Simulation summary

According to SCAN, Ge2TeSe (Pm) (remark: doubtful: it includes the strain energy of another functional's geometry) has an energy of mixing from GeTe and GeSe in the R3m structure of 15.04 meV/atom.